Computed values

* ZnInGaO<sub>4</sub> [R3m, #160], As at the O position, uncharged defect, 1 unpaired electron, oxygen position with 1 Ga and 3 Zn in the first shell, ordered lattice: DFT-PBEsol distance from As to Zn (the 2 nearest Zn) 2.30 Å, stretching force constant between As and Zn (the 2 nearest Zn) 7.6 eV/Å², distance from As to Ga (the nearest Ga) 2.33 Å, stretching force constant between As and Ga (the nearest Ga) 9.8 eV/Å², distance from As to Zn (the 3rd nearest Zn) 2.36 Å, stretching force constant between As and Zn (the 3rd nearest Zn) 5.5 eV/Å²